DFT results

At the DFT-PBEsol level, tetragonal KNaO6Ta2 (P4/mmm) (remark: doubtful) shows a harmonic average of the effective mass of holes over crystal directions of 1.529 mₑ.